First-principles data

Task: estimate the r2SCAN+rVV10 result for Al2Si8C9O (Pmc21).
Answer: formation enthalpy -0.5 eV atom⁻¹

Task: estimate the DFT (r2SCAN) result for InAuNb9 (I4mm).
Answer: formation enthalpy 0.0 eV atom⁻¹

Task: estimate the DFT (r2SCAN) result for Re4YSi2 (Cmmm).
Answer: formation enthalpy -0.5 eV atom⁻¹

Task: estimate the DFT (r2SCAN) result for Be2PtIr (Fm-3m).
Answer: formation enthalpy -0.7 eV atom⁻¹

Q: What does DFT (r2SCAN) give for Ta2CoB3 (P6/mmm)?
A: The formation enthalpy is -0.6 eV atom⁻¹.

Task: estimate the DFT (r2SCAN) result for Be15Pt8Ta6 (Fm-3m).
Answer: formation enthalpy -0.7 eV atom⁻¹

Task: estimate the DFT (r2SCAN) result for Os4YSi2 (P42/mnm).
Answer: formation enthalpy -0.5 eV atom⁻¹

Q: What does DFT (r2SCAN) give for Ta5Hf3C4 (Pmc21)?
A: The formation enthalpy is -0.7 eV atom⁻¹.

Q: What does DFT (r2SCAN) give for Th2SnO2 (I4/mmm)?
A: The formation enthalpy is -2.8 eV atom⁻¹.

Q: What does DFT (r2SCAN) give for AlTa (R-3m)?
A: The formation enthalpy is -0.3 eV atom⁻¹.
In the lab, AlTa (phase not stated) shows a formation enthalpy of -19.2 kcal/mol (298 K).

Task: estimate the DFT (r2SCAN) result for Nb2YRb2CsO8 (P-3m1).
Answer: formation enthalpy -2.8 eV atom⁻¹

Task: estimate the r2SCAN+rVV10 result for AlMg3Te3Br3 (R3).
Answer: formation enthalpy -1.1 eV atom⁻¹

Q: What does DFT (r2SCAN) give for IrRuEr2 (Fm-3m)?
A: The formation enthalpy is -0.8 eV atom⁻¹.

Task: estimate the DFT (r2SCAN) result for AlGaTeO6 (P42nm).
Answer: formation enthalpy -2.0 eV atom⁻¹

Q: What does DFT (PBEsol) give for YOs4Ge2 (P42/mnm)?
A: The formation enthalpy is -0.2 eV atom⁻¹.

Task: estimate the r2SCAN+rVV10 result for In3BrF2 (Pn-3m).
Answer: formation enthalpy -1.4 eV atom⁻¹

Task: estimate the DFT (r2SCAN) result for Ta2Ga (I4/mmm).
Answer: formation enthalpy -0.2 eV atom⁻¹

Q: What does DFT (r2SCAN) give for NbMgCsO4 (F-43m)?
A: The formation enthalpy is -2.7 eV atom⁻¹.

Q: What does DFT (PBEsol) give for NiWP (P-62m)?
A: The formation enthalpy is -0.5 eV atom⁻¹.

Q: What does DFT (r2SCAN) give for Hf2GaBiO8 (P2)?
A: The formation enthalpy is -2.5 eV atom⁻¹.

Task: estimate the r2SCAN+rVV10 result for Cd3Sr5Sb3F7 (P3).
Answer: formation enthalpy -2.6 eV atom⁻¹

Q: What does r2SCAN+rVV10 give for La2CBr (R-3m)?
A: The formation enthalpy is -1.1 eV atom⁻¹.

Q: What does DFT (r2SCAN) give for TaHfC2 (Fd-3m)?
A: The formation enthalpy is -0.9 eV atom⁻¹.

Q: What does DFT (r2SCAN) give for NbBeRbO4 (P31c)?
A: The formation enthalpy is -2.7 eV atom⁻¹.